Task: estimate the r2SCAN+SOC result for Li2CuBiS4 (I-42m) (remark: doubtful: the cell and its end members may not have kept one structure).
Answer: ΔE_mix vs. I-42m Cu3BiS4 and I-42m Li3BiS4 11.92 meV atom⁻¹